| formula | space group | system | theory | remark | result |
|---|---|---|---|---|---|
| gaseous MoCp2 | - | name: bis(cyclopentadienyl)molybdenum | PBE0-D3(BJ)//ωB97X-D3(BJ) | - | adiabatic electron affinity 0.49 eV |
| amorphous oxide of Ga and Zn in the atomic ratio 1:2 | - | O atom (bonded to 1 Ga and 2 Zn; to 1 Ga and 3 Zn without the defect; 2.89 Å from the defect) at an O vacancy (charge 0; the missing O was bonded to 1 Ga and 3 Zn; nearest metals Zn at 1.4 Å, Zn at 1.8 Å, Zn at 1.8 Å, Ga at 3.2 Å and Zn at 3.2 Å) | DFT-r2SCAN | not checked against measurements; a learned potential made the glass; includes a lasting rearrangement of the glass; with the core hole its sign may differ | initial-state O 1s binding-energy shift (relative to its element's mean in the defect-free film) -0.52 eV; initial-state O 1s binding-energy shift (relative to the same atom without the defect) 0.14 eV |
| a shorted capacitor of polar (Pca21) HfO2 (001) between Mo(110) electrodes | - | 8 cation planes thick, bcc Mo strained to fit the film, abrupt single-domain model, polarization counted from cubic fluorite, with 1/2 H added for each outermost cation at its top interface | LDA on r²SCAN+rVV10 geometries | not checked against measurements; such voltages were far off in lab checks, mostly with the wrong sign | built-in voltage (top electron barrier minus bottom, at zero displacement field) -0.10 V |
| reaction Co(acac)3* → Co(acac)2* + acac* on Co/Si-terminated CoSi2(110) | - | acac: acetylacetonate | RPBE//rev-vdW-DF2 | DFT didn't follow the whole path; the reactant is unbound in this method, so this means little | activation barrier from the adsorbed reactant 0.45 eV |
| a-In–Ga–Zn–O with cation ratio In:Ga:Zn = 2:1:3 | - | Zn atom (bonded to 4 O and 1 H; to 4 O without the defect; 2.09 Å from the defect) at an O vacancy holding one H (charge -1; as H on metal; the missing O was bonded to 1 In and 2 Zn; nearest metals Zn at 1.2 Å, In at 1.8 Å, Zn at 2.0 Å, Zn at 3.2 Å and Zn at 3.3 Å) | DFT-r2SCAN | such values missed their lab check; a learned potential made the glass; it may ionize in a larger cell; metals trap two of the electrons, and in HSE06 such forms are almost never as stable as charge +1 | quadrupole coupling C_Q of ⁶⁷Zn -19.9 MHz; field-gradient asymmetry η 0.23 |
| TiN(001)/m-HfO2(010)/TiN(001) (+7.5 O/nm²) | - | N atom (bonded to 4 Ti at 2.02 to 2.17 Å and 1 Al at 2.06 Å; bonded to the added Al; 0.3 Å into the electrode from the electrode's outer plane) at Al on Ti's site (in the electrode's outer plane) in a stack | LAK ΔSCF on r²SCAN geometries | atoms' shifts narrowly missed their lab check; one small model of the interface | core-level N 1s binding-energy shift (relative to the same atom without the defect) -0.25 eV |
| indium phosphide (InP) | F-43m, No. 216 | Ge substituting for In at the In core of a 90° Shockley partial, Burgers vector 1/6⟨112⟩, line along ⟨110⟩, glide plane (111), core structure: glide set, with the double-period reconstruction, one defect per 16.7 Å of line | DFT-r2SCAN | this method missed its lab check in Si; includes the potential of a charged line, which depends on the cell | binding energy to the dislocation (positive if they attract, charge +1) 0.91 eV |
| bare TiN(100) | - | C atom (in C4H10N; bonded to N and 3 C) of the adsorbed product of the step SiH2(NHtBu)2 → SiH2(NHtBu)* + NHtBu*, coverage 0.86 per nm² | RPBE ΔSCF on r²SCAN+rVV10 geometries | not checked against measurements; the program warned about the relaxation's electronic state; the product may have lower forms; the hole is probably overscreened in this small cell | core-level C 1s binding-energy shift (relative to C bonded to N and 3 C in gaseous SiH2(NHtBu)2, after adding the adsorbate-free surface's work function) -1.78 eV |